Crystal  Symmetry  Case  Theory  Remark  ²⁹Si a_iso [MHz]  Anisotropic HF interaction constant b for ²⁹Si (defined by A∥ = a + 2b) [MHz]
4H-SiC  No. 186  sulfur replacing carbon complexed with the carbon vacancy (S_C–V_C), 4H polytype, charge +1, spin 1/2, on the hexagonal site of C and the quasi-cubic site of C, about Cs symmetry, nucleus: Si with 3 C at 1.88 to 1.91 Å, with the most spin, mean of 2 alike  DD-PBE0 on HSE06 geometries  the isotropic part lacks core polarization  -211  -28.4
diamond cubic Si  Fd-3m  In on Si's site next to Te on Si's site, charge 0, spin 1/2, about C3v symmetry, nucleus: Si with 4 Si at 2.35 to 2.36 Å, 5.75 Å from the atom with the most spin, mean of 3 alike  PBEsol on HSE06 geometries  the cell is far too small for this state; the isotropic part lacks core polarization  -24.1  -0.19